First-principles data

Task: estimate the r2SCAN and HSE06 result for GaMnY3S7 in P6_3, no. 173.
Answer: electronic permittivity 6.41, ionic permittivity 9.81, refractive index 2.53, birefringence 0.058, reflectance below the gap 0.188 and electronic polarisability 38.4 Å³ per formula unit

Q: What does r2SCAN+U give for FeCuAg2F7 in C2/c, no. 15?
A: The rms displacement along one axis at 0 K (Ag) is 0.052 Å, the rms displacement along one axis at 0 K (Cu) is 0.045 Å, the rms displacement along one axis at 0 K (Fe) is 0.041 Å and the rms displacement along one axis at 0 K (F) is 0.071 Å.

Task: estimate the HSE06+SOC result for electrons as charge carriers in Ga7ScN8 in Cm, no. 8.
Answer: Seebeck coefficient at 300 K (doping 1e+18 per cm³) -300 μV/K, Seebeck coefficient at 300 K (doping 1e+19 per cm³) -126 μV/K and Seebeck coefficient at 300 K (doping 1e+20 per cm³) -33 μV/K

Q: What does r²SCAN give for GaHo3O6 in Cmc2_1, no. 36?
A: The highest phonon frequency is 692 cm-1, the highest longitudinal phonon frequency at gamma is 692 cm-1, the mean phonon frequency is 330 cm-1, the Debye temperature of the mean phonon frequency is 633 K, the widest phonon gap is 23 cm-1 and the zero point energy is 61.4 meV/atom.

Task: estimate the r2SCAN+U result for SnFe3Li2O8 in Cc, no. 9.
Answer: volume 10 Å³ per atom

Q: What does HSE06+SOC give for electrons as charge carriers in CuAgS in Cmcm, no. 63?
A: The Seebeck coefficient at 600 K (doping 1e+18 per cm³) is -595 μV/K, the Seebeck coefficient at 600 K (doping 1e+19 per cm³) is -400 μV/K, the Seebeck coefficient at 600 K (doping 1e+20 per cm³) is -230 μV/K and the Seebeck coefficient at 600 K (doping 1e+21 per cm³) is -94 μV/K.

Q: What does HSE06+SOC give for electrons as charge carriers in Ag6SbAsS6 in R3, no. 146?
A: The highest power factor over relaxation time (300 K) is 8.5 ×10¹⁰ W/(m K² s), the highest power factor over relaxation time (600 K) is 26 ×10¹⁰ W/(m K² s) and the highest power factor over relaxation time (900 K) is 40 ×10¹⁰ W/(m K² s).

Q: What does r²SCAN give for MoO3 in Pna2_1, no. 33?
A: The vibrational free energy (50 K) is 76 meV/atom, the vibrational free energy (100 K) is 74 meV/atom, the vibrational free energy (200 K) is 65 meV/atom, the vibrational free energy (298 K) is 50 meV/atom, the vibrational free energy (600 K) is -33 meV/atom and the vibrational free energy (1000 K) is -197 meV/atom.

Q: What does r2SCAN+U give for BaCoF6 in C2/m?
A: The nearest neighbours (Co–F) is 1.78 Å and the nearest neighbours (Ba–F) is 2.78 Å.

Task: estimate the HSE06+SOC result for electrons as charge carriers in Ca2NF in Fd-3m, no. 227.
Answer: Seebeck coefficient at 900 K (doping 1e+18 per cm³) -537 μV/K, Seebeck coefficient at 900 K (doping 1e+19 per cm³) -340 μV/K and Seebeck coefficient at 900 K (doping 1e+20 per cm³) -161 μV/K

Q: What does r²SCAN give for BaSbF7 in P-1 (at 300 K)?
A: The lattice thermal conductivity within one 100 nm grain (a) is 0.91 W/(m K), the lattice thermal conductivity within one 100 nm grain (b) is 0.55 W/(m K) and the lattice thermal conductivity within one 100 nm grain (c) is 0.59 W/(m K).

Task: estimate the r2SCAN+rVV10 result for BaLa2Se4 in I-42d.
Answer: rms displacement along one axis at 298 K (Ba) 0.091 Å, rms displacement along one axis at 298 K (La) 0.092 Å and rms displacement along one axis at 298 K (Se) 0.095 Å